Calculated properties

Within transition-state theory on r2SCAN+rVV10 (no better than guessing on published processes), the initial uptake of bis(ethylbenzene)molybdenum after the inhibitor pyridine (100 Pa; a full layer wherever it stays) on adsorbate-free TiN(100) paired with non-crystalline Al2O3 bearing 7.2 OH per square nanometre (at 10 Pa precursor) (remark: this method missed its lab check on sticking probabilities; first steps on ideal surfaces, not a film's selectivity; one patch of a glass that a learned potential made; the slab has a lower form; this approach missed its lab check on selectivity; uptake on Al2O3 may be too low; uptake on TiN(100) is rough) is found to have a log10 of the uptake rate on TiN(100) over that on Al2O3 (150 °C) of -18.4.
A free-standing 0.57 nm diameter [100] nanowire of WSi2 (I4/mmm) (6 atoms per repeat, as W2Si4, 300 K, current along the wire) was studied in RPBE on rescaled r2SCAN geometries (remark: not checked against measurements; partly reconstructed from the ideal cut; very sensitive to the Fermi level), where its ballistic conductance equals 1.18 G₀, its ballistic conductance per cross-sectional area equals 0.358 ×10¹⁵ S/m², its ratio to the bulk's ballistic conductance per area equals 2.74 and its ratio to the bulk's conductivity (at the same constant relaxation time) equals 1.55.